First-principles data

Q: What does r²SCAN give for the (111) surface plane of half-Heusler CoNbSb (terminated by Sb over Co)?
A: The workfunction is 4.95 eV.

Task: estimate the r²SCAN result for the (110) surface of Fe15Ge (Cmmm) (ending in 4 Fe over 4 Fe and 4 Fe).
Answer: workfunction 4.05 eV

Task: estimate the r²SCAN result for the (011) surface of Rh5Al6 (Immm) (ending in Al over Rh and Al).
Answer: workfunction 4.07 eV

Q: What does r²SCAN give for the (114) surface plane of CoPd7 (I4/mmm) (terminated by CoPd7 over CoPd7)?
A: The workfunction is 5.06 eV.

Task: estimate the r²SCAN result for the (101) surface plane of AuGaLa (Imm2) (terminated by La over La and 2 Ga).
Answer: workfunction 2.33 eV

Task: estimate the r²SCAN result for the (111) surface plane of InOPr3 (Pm-3m) (terminated by a half-occupied layer of O over Pr3In).
Answer: workfunction 3.40 eV

Q: What does r²SCAN give for the (101) surface plane of Ba2NbO4 (I4/mmm) (terminated by Ba over O)?
A: The workfunction is 2.16 eV.

Q: What does r2SCAN+rVV10 give for the (010) surface of Sr2In3Bi3 (Pmmm) (ending in Sr2Bi2 over In3Bi)?
A: The workfunction is 3.17 eV.